Calculated properties

low-density amorphous structure of InGaZnO4 at 4.75 grams per cubic centimetre, In atom (bonded to 5 O at 2.03 to 2.31 Å), quenched sample no. 7, free of defects by r2SCAN (remark: such values missed their lab check, which had only other elements; a learned potential made the glass) => quadrupole coupling C_Q of ¹¹⁵In -408 MHz, field-gradient asymmetry η 0.16